DFT-r2SCAN predicts that a regular Si atom (as a self-trapping site) near the interface of HfO2/nitrided SiO2 on Si(001) (2.3 Å into the amorphous SiO2 from interface 1, the upper (001) face of Si against SiO2, at a site bonded to 4 O, Fermi level at the VBM of Si) (remark: one site in one model; not checked against measurements) has an energy to form charge state 0 from the neutral as-built site of 0.00 eV.